Simulation summary

DFT-r2SCAN predicts that a complex of Si incorporated on the Hf sublattice and a vacancy on the Hf sublattice (Si_Hf–V_Hf) in ferroelectric orthorhombic hafnium oxide (charge state -4, C1 symmetry) has a bond length Si-O (the shortest at the defect) of 1.581 Å and a net spin moment of 0 μB.